Simulation summary

According to r²SCAN+U, CoNiLi2F6 [#146] has an average Bader volume per Li atom of 2.9 Å^3, an average Bader volume per Ni atom of 8.8 Å^3, an average Bader volume per Co atom of 9.2 Å^3 and an average Bader volume per F atom of 13.0 Å^3.
According to r²SCAN+rVV10, Cs2TcI2Br4 [I4/mmm] has an average Bader volume per Cs atom of 37.3 Å^3, an average Bader volume per Tc atom of 14.5 Å^3, an average Bader volume per I atom of 44.6 Å^3 and an average Bader volume per Br atom of 36.4 Å^3.
According to r²SCAN+U, NbNpCsO6 [#74] has an average Bader volume per Cs atom of 39.0 Å^3, an average Bader volume per Np atom of 14.0 Å^3, an average Bader volume per Nb atom of 8.9 Å^3 and an average Bader volume per O atom of 15.5 Å^3.
At the r²SCAN+rVV10 level, GeTeSe [#71] shows an average Bader volume per Ge atom of 17.9 Å^3, an average Bader volume per Te atom of 37.9 Å^3 and an average Bader volume per Se atom of 34.2 Å^3.
At the r²SCAN+rVV10 level, Ge3SbSe6 [#11] shows an average Bader volume per Ge atom of 17.0 Å^3, an average Bader volume per Sb atom of 24.2 Å^3 and an average Bader volume per Se atom of 29.5 Å^3.
According to r2SCAN, Pd9Zr2Hf [#123] has an average Bader volume per Hf atom of 12.4 Å^3, an average Bader volume per Zr atom of 12.5 Å^3 and an average Bader volume per Pd atom of 17.1 Å^3.
According to r²SCAN+rVV10, Rb3Sc2Br9 [P63/mmc] has an average Bader volume per Rb atom of 29.9 Å^3, an average Bader volume per Sc atom of 10.2 Å^3 and an average Bader volume per Br atom of 38.4 Å^3.
According to r2SCAN, Na2ThGeS4 [P2/m] has an average Bader volume per Na atom of 9.5 Å^3, an average Bader volume per Th atom of 20.8 Å^3, an average Bader volume per Ge atom of 17.7 Å^3 and an average Bader volume per S atom of 32.3 Å^3.
At the r²SCAN+rVV10 level, PuMnTlSe3 [#63] shows an average Bader volume per Tl atom of 30.8 Å^3, an average Bader volume per Mn atom of 13.9 Å^3, an average Bader volume per Pu atom of 21.3 Å^3 and an average Bader volume per Se atom of 33.7 Å^3.
According to r2SCAN, Pd3HgO6 [#65] has an average Bader volume per Hg atom of 16.4 Å^3, an average Bader volume per Pd atom of 12.7 Å^3 and an average Bader volume per O atom of 10.4 Å^3.
At the r2SCAN level, Fe4Ta3Ti [#123] shows an average Bader volume per Ti atom of 10.1 Å^3, an average Bader volume per Ta atom of 14.6 Å^3 and an average Bader volume per Fe atom of 14.7 Å^3.
According to r²SCAN+rVV10, Sn3P4O14 [#2] has an average Bader volume per Sn atom of 19.4 Å^3, an average Bader volume per P atom of 2.8 Å^3 and an average Bader volume per O atom of 15.3 Å^3.
At the r2SCAN level, Ta2NiZn3 [P63/mmc] shows an average Bader volume per Ta atom of 16.4 Å^3, an average Bader volume per Ni atom of 13.4 Å^3 and an average Bader volume per Zn atom of 12.7 Å^3.
At the r2SCAN level, Sr4Ti5Si4O22 [C2/m] shows an average Bader volume per Sr atom of 16.2 Å^3, an average Bader volume per Ti atom of 6.9 Å^3, an average Bader volume per Si atom of 2.8 Å^3 and an average Bader volume per O atom of 14.3 Å^3.
According to r2SCAN, NiCo3Y2As4 [#115] has an average Bader volume per Y atom of 14.7 Å^3, an average Bader volume per Co atom of 12.9 Å^3, an average Bader volume per Ni atom of 13.5 Å^3 and an average Bader volume per As atom of 18.6 Å^3.
According to r2SCAN, Y3Cu3Ga8 [C2/m] has an average Bader volume per Y atom of 15.6 Å^3, an average Bader volume per Cu atom of 16.4 Å^3 and an average Bader volume per Ga atom of 18.6 Å^3.
According to r2SCAN, ZnCu3Pt2 [#11] has an average Bader volume per Pt atom of 17.8 Å^3, an average Bader volume per Cu atom of 10.9 Å^3 and an average Bader volume per Zn atom of 10.5 Å^3.
At the r2SCAN level, CrMn4Co10Ga5 [R-3m] shows an average Bader volume per Cr atom of 9.9 Å^3, an average Bader volume per Mn atom of 10.3 Å^3, an average Bader volume per Co atom of 12.1 Å^3 and an average Bader volume per Ga atom of 11.7 Å^3.
At the r2SCAN level, GaNiTi [#187] shows an average Bader volume per Ti atom of 10.4 Å^3, an average Bader volume per Ni atom of 15.1 Å^3 and an average Bader volume per Ga atom of 15.8 Å^3.
At the r2SCAN level, CrMn2Tl3Se6 [#12] shows an average Bader volume per Tl atom of 28.0 Å^3, an average Bader volume per Mn atom of 11.8 Å^3, an average Bader volume per Cr atom of 11.2 Å^3 and an average Bader volume per Se atom of 27.7 Å^3.
According to r²SCAN+U, VHfF6 [#225] has an average Bader volume per Hf atom of 9.8 Å^3, an average Bader volume per V atom of 10.4 Å^3 and an average Bader volume per F atom of 16.5 Å^3.
According to r2SCAN, CuGa2AsSe2 [Cmc21] has an average Bader volume per Cu atom of 15.9 Å^3, an average Bader volume per Ga atom of 16.2 Å^3, an average Bader volume per As atom of 27.1 Å^3 and an average Bader volume per Se atom of 29.8 Å^3.
According to r2SCAN, SnGaAu4Sb2 [#139] has an average Bader volume per Au atom of 24.5 Å^3, an average Bader volume per Ga atom of 15.9 Å^3, an average Bader volume per Sn atom of 20.8 Å^3 and an average Bader volume per Sb atom of 21.8 Å^3.
According to r2SCAN, Sn3Hf5S [#193] has an average Bader volume per Hf atom of 16.2 Å^3, an average Bader volume per Sn atom of 27.6 Å^3 and an average Bader volume per S atom of 19.1 Å^3.
At the r2SCAN level, Pt8MnLa3 [#160] shows an average Bader volume per La atom of 19.4 Å^3, an average Bader volume per Mn atom of 14.6 Å^3 and an average Bader volume per Pt atom of 19.9 Å^3.
According to r2SCAN, L21 AlHfCo2 has an average Bader volume per Co atom of 17.0 Å^3, an average Bader volume per Hf atom of 12.7 Å^3 and an average Bader volume per Al atom of 8.1 Å^3.
At the r²SCAN+rVV10 level, RhBaSb [#14] shows an average Bader volume per Ba atom of 27.8 Å^3, an average Bader volume per Rh atom of 24.9 Å^3 and an average Bader volume per Sb atom of 31.3 Å^3.
At the r2SCAN level, Al2ZnPt2PdZr3 [#38] shows an average Bader volume per Zr atom of 13.8 Å^3, an average Bader volume per Pd atom of 26.4 Å^3, an average Bader volume per Pt atom of 28.0 Å^3, an average Bader volume per Zn atom of 15.3 Å^3 and an average Bader volume per Al atom of 9.4 Å^3.
According to r2SCAN, Al15Mg2Sr2 [#166] has an average Bader volume per Sr atom of 19.3 Å^3, an average Bader volume per Mg atom of 6.5 Å^3 and an average Bader volume per Al atom of 21.1 Å^3.
According to r2SCAN, Ga2Rh4La3 [#12] has an average Bader volume per La atom of 22.2 Å^3, an average Bader volume per Rh atom of 22.2 Å^3 and an average Bader volume per Ga atom of 17.3 Å^3.
According to r²SCAN+rVV10, La6PTe3S2 [C2/m] has an average Bader volume per La atom of 23.7 Å^3, an average Bader volume per P atom of 32.1 Å^3, an average Bader volume per Te atom of 41.5 Å^3 and an average Bader volume per S atom of 28.9 Å^3.
According to r2SCAN, IrNiScY [#216] has an average Bader volume per Y atom of 13.8 Å^3, an average Bader volume per Sc atom of 10.8 Å^3, an average Bader volume per Ni atom of 18.7 Å^3 and an average Bader volume per Ir atom of 28.3 Å^3.